Simulation summary

When ordered Zr$_{0.25}$Ti$_{0.75}$O$_2$ (Cm, no. 8) ((100) in-plane biaxial strain of -2%) is calculated with PBE, the lattice constant a is 12.77 Å, the lattice constant b is 3.750 Å, the lattice constant c is 6.598 Å, the density is 3.970 g/cm³, the mean distance to the nearest neighbour is 1.879 Å and the shortest distance from O to its first shell of neighbours is 1.746 Å.
When Sn$_2$PdAgNi$_4$ (R3m, no. 160) is calculated with PBEsol, the lattice constant a is 4.297 Å, the lattice constant c is 21.10 Å, the density is 10.14 g/cm³ and the mean distance to the nearest neighbour is 2.608 Å.